Calculated properties

Task: estimate the r²SCAN+rVV10 result for the hexagonal CdSe(0001)A/hexagonal MoS2(0001) interface, fit 2.
Answer: work of separation 0.348 J/m², shortest distance across 3.19 Å and interface dipole 0.190 eV

Q: What does r²SCAN+rVV10 give for Pd(001) on SnO2(100) (rutile structure) (remark: this method failed a lab check: a work of adhesion's change between two substrates)?
A: The work of separation is 1.44 J/m², the work of adhesion (at most twice the metal's surface energy) is 1.44 J/m² and the contact angle is 108 degrees.

Task: estimate the r²SCAN+rVV10 result for the Rb2S3(100)/ZnTe(110) interface.
Answer: work of separation 0.553 J/m², shortest distance across 2.37 Å and interface dipole -1.06 eV

Q: What does r²SCAN+rVV10 give for the Pt(100)/Mo3Ga(100) interface, fit 3?
A: The work of separation is 5.52 J/m², the shortest distance across is 2.44 Å and the contact potential is 1.67 eV.

Q: What does r²SCAN+rVV10 give for the In(101)/Ni(111) interface?
A: The work of separation is 2.68 J/m², the shortest distance across is 2.49 Å and the contact potential is -0.990 eV.

Q: What does r²SCAN+rVV10 give for the K2O(111)/CeO2(111) interface?
A: The work of separation is 0.453 J/m², the shortest distance across is 2.77 Å and the interface dipole is -2.42 eV.

Task: estimate the r²SCAN+rVV10 result for the LaPd3(100)/tetragonal MoO2(100) interface.
Answer: work of separation 1.64 J/m², shortest distance across 2.29 Å and contact potential -3.15 eV

Task: estimate the r²SCAN+rVV10 result for Al-terminated Ti2AlN(0001) with a Bi(0001) overlayer.
Answer: work of separation 0.800 J/m², work of adhesion (at most twice the metal's surface energy) 0.622 J/m², contact angle 0 degrees and spacing 2.61 Å

Task: estimate the r²SCAN+rVV10 result for the LaGaO3(110)/TiO2(101) [P42/mnm] interface.
Answer: work of separation 1.81 J/m², shortest distance across 1.88 Å and interface dipole -1.29 eV

Task: estimate the r²SCAN+rVV10 result for I4/mmm NbPd3(112) on P63/mmc Mg(0001), fit 2.
Answer: work of separation 2.77 J/m², shortest distance across 2.49 Å and contact potential 1.02 eV

Q: What does r²SCAN+rVV10 give for the TiW(100) [bcc (100)]/6H SiC(10-10) interface (remark: this method failed a lab check: work of separation)?
A: The work of separation is 4.63 J/m².

Task: estimate the r²SCAN+rVV10 result for I4/mmm In(001) on Fm-3m ThSe(100).
Answer: work of separation 1.09 J/m², shortest distance across 3.35 Å and contact potential 1.40 eV

Q: What does r²SCAN+rVV10 give for the Mg(0001)/RbTmO2(10-14) interface (remark: this method failed a lab check: work of separation)?
A: The work of separation is 0.586 J/m².

Task: estimate the r²SCAN+rVV10 result for P42/mmc PtS(101) on Pmc21 InGaN2(110) [wurtzite (10-10)].
Answer: work of separation 1.61 J/m², shortest distance across 1.71 Å and interface dipole 1.25 eV

Task: estimate the r²SCAN+rVV10 result for the TbHg(110)/BeP2(110) interface (remark: this method failed a lab check: work of separation).
Answer: work of separation 1.60 J/m²

Q: What does r²SCAN+rVV10 give for the Mo2GaC(0001)/Ge(111) interface (remark: this method failed a lab check: work of separation)?
A: The work of separation is 3.07 J/m².

Task: estimate the r²SCAN+rVV10 result for the Na(110)/Ti2GaN(10-10) interface, fit 3.
Answer: work of separation 0.761 J/m², shortest distance across 2.69 Å and contact potential -1.02 eV

Q: What does r²SCAN+rVV10 give for the Nb3Ge(100)/cubic TaN(100) interface?
A: The work of separation is 3.05 J/m², the shortest distance across is 2.10 Å and the contact potential is 0.434 eV.

Q: What does r²SCAN+rVV10 give for the YPd3(100)/Cu2ZnGeTe4(001) interface (remark: this method failed a lab check: work of separation)?
A: The work of separation is 2.44 J/m².

Task: estimate the r²SCAN+rVV10 result for the BaNb7O9(001)/cubic TaN(100) interface.
Answer: work of separation 2.84 J/m², shortest distance across 2.16 Å and contact potential 0.345 eV

Task: estimate the r²SCAN+rVV10 result for P63/mmc Ti3Al(0001) on P63/mmc Ti(0001), fit 2.
Answer: work of separation 4.71 J/m², shortest distance across 2.85 Å and contact potential -0.394 eV

Task: estimate the r²SCAN+rVV10 result for the TiN(100)/P(010) interface (remark: this method failed a lab check: work of separation).
Answer: work of separation 0.772 J/m²

Q: What does r²SCAN+rVV10 give for the Pt(111)/SrZn2P2(0001) interface (remark: this method failed a lab check: work of separation)?
A: The work of separation is 2.21 J/m².

Task: estimate the r²SCAN+rVV10 result for the Mg(10-11)/BaGeO3(001) interface (remark: this method failed a lab check: work of separation).
Answer: work of separation 0.736 J/m²